First-principles data

| crystal | space group | system | theory | remark | result |
|---|---|---|---|---|---|
| InGaZnO4 (R3m) with Sn on 25% of the In sites (3.1×10²¹ cm⁻³) | - | crystal with Ga and Zn in separate layers, periodic array of neutral dopants, at the undoped r2SCAN lattice, no spin-orbit coupling | LAK on r2SCAN geometries | the same calculation in HSE06 missed its lab check | theoretical bandgap shift upon doping, measured between the host-like band edges -0.278 eV |
| TiC | Fm-3m | one B atom captured by the Ti monovacancy, 4-fold C-coordinated B, matrix C moved away from the lattice positions | r²SCAN | - | B Bader charge 1.73 e; boron atomic volume V from Bader partitioning 2.9 Å³ |
| wurtzite-structure AlN containing 16.7 at.% zinc and 16.7 at.% silicon relative to total cations | - | (0001) thin film under +1% biaxial strain, one quasirandom Al32Zn8Si8N48 supercell | GGA-PBEsol | not checked against measurements | a-axis lattice parameter 3.136 Å; c-axis lattice constant 4.978 Å |
| Ga + Rh system (two neutral atoms in free space) | - | ΔE = E_pair − ΣE_atom, lowest electronic state identified | scalar-relativistic ωB97M-V | not checked against measurements | potential energy of interaction with the atoms 0.7 Å apart 624.5 eV; potential energy of interaction with the atoms 0.8 Å apart 375.7 eV; potential energy of interaction with the atoms 0.9 Å apart 234.4 eV; potential energy of interaction with the atoms 1 Å apart 147.9 eV; potential energy of interaction with the atoms 1.1 Å apart 93.42 eV; potential energy of interaction with the atoms 1.2 Å apart 58.25 eV |
| gaseous In(CH2tBu)Cl2 | - | name: dichloro(neopentyl)indium | binary-encounter-Bethe (BEB) theory on Hartree-Fock orbitals with an ωB97M-V threshold | not checked against measurements | ionization rate constant Kiz for Maxwellian electrons at Te = 2 eV 3.3e-16 m³/s; ionization rate constant Kiz for Maxwellian electrons at Te = 3 eV 3.3e-15 m³/s; ionization rate constant Kiz for Maxwellian electrons at Te = 5 eV 2.5e-14 m³/s; ionization rate constant Kiz for Maxwellian electrons at Te = 10 eV 1.4e-13 m³/s |
| Sc-doped InGaZnO4 (R3m, 25% of In sites substituted, 3.1×10²¹ cm⁻³) | - | Ga and Zn ordered into separate layers, periodic impurities in the neutral charge state, lattice vectors from r2SCAN before doping, SOC off | r²SCAN | not checked against measurements | electron–dopant scattering potential (rms matrix element × cell volume) for states 1.12 Å⁻¹ apart and 2.69 eV from the band edge 9 eV Å³ |
| cyclo[C(CHCH2)CHCHCHCH] on Ni-terminated δ-Ni2Si(100) (axes b < a < c) | - | - | rev-vdW-DF2 | this method missed its lab check | formation energy referenced to gas-phase CH4 and H2 6.02 eV |
| Ge | - | vanadium in an interstitial position, total magnetic moment 3 μB for q = +2 and 4 μB for q = +1 | r²SCAN | from an extrapolated curve; such barriers missed their lab check, and real ones can be far lower | ΔEb for electron capture, q = +2 (classical, from potential energy curves along the configuration coordinate) 1.38 eV |